Calculated properties

| compound | space group | system | theory | remark | result |
|---|---|---|---|---|---|
| V3B4 | Immm | on the lattice of Mo3B4 | MS2 | - | DOS within ~0.2 eV of EF 0.475 states/eV per atom |
| Ga3AlN2P2 | Cm | - | AM05 | doubtful: it includes the strain energy of another functional's geometry | formation energy from the elements -0.4 eV per atom |